Q: What does rev-vdW-DF2 give for an isolated sheet of rhombohedral GeBi2Te4 [R-3m] (2-layer-thick film)?
A: The calculated lowest direct band-gap energy E_dir is 0.609 eV.
In the lab, bulk GeBi2Te4 (R-3m) shows a band gap of 0.18 eV.

Q: What does DFT (PBE) give for cubic Ga4P3N [P-43m]?
A: The length of lattice vector a is 5.268 angstrom.

Q: What does DFT (PBE) give for an As-on-Si substitution (next to 4 Si) in trigonal GeSi2 [P3m1] (substituted fraction x = 1/16) (remark: doubtful: the moment doesn't fit the electron count, so bands are partly filled on this k-mesh)?
A: The total magnetization of the cell is 0.585 μB and the max. atomic spin moment m_s is 0.027 μB.

Task: estimate the r2SCAN+D3(BJ) result for cubic AgMg(110) [Pm-3m] (11.4 Å thick layer) (remark: doubtful).
Answer: density of states within about 0.2 eV of the Fermi energy 0.297 states/eV per atom

Q: What does PET-OMat-S (machine-learned potential) give for triclinic Nb3Ta3P4N2 [P1]?
A: The speed of sound (shear waves, polycrystal) is 3.422 km s⁻¹ and the Debye temperature derived from elastic moduli is 466.0 K.

Q: What does r2SCAN meta-GGA give for a Sb-on-Si substitution (4-fold site) in monoclinic NiZrGeSi [Pm] (12.5% Sb-doped)?
A: The density of states within about 0.4 eV of the Fermi energy is 0.489 states/eV per atom.

Q: What does DFT (PBEsol) give for orthorhombic WTa(100) [Cmmm] (8.1 Å thick layer)?
A: The E_vac − E_F is 3.34 eV.

Task: estimate the DFT (PBE) result for monoclinic Ti5C2N3(100) [C2/m] (4.4 Å thick layer).
Answer: surface energy per unit area 4.03 J/m2